HSE06 run on Au3AsS4 (space group No. 31) (remark: doubtful: it relaxed to a cell whose proportions differ from the given one's by over 8%) finished: formation energy = 0.0 eV per atom
PBEsol run on CaZn3Se3Te (space group No. 160) finished: orientationally averaged effective hole mass (harmonic average) = 0.259 m0
PET-OMAD-S (machine-learned potential) run on ordered In0.8Al0.2P0.4Sb0.6 (space group No. 5), sheared by +3.6% between the [001] and [010] axes finished: strain-induced change in total energy = 3.773 meV per atom, tangential stress = 1.135 GPa
HSE06 run on PbTiGeO5 (space group No. 15), with the lattice vectors of CaTiGeO5 finished: calculated smallest valence-to-conduction band gap at the same k-point = 2.964 eV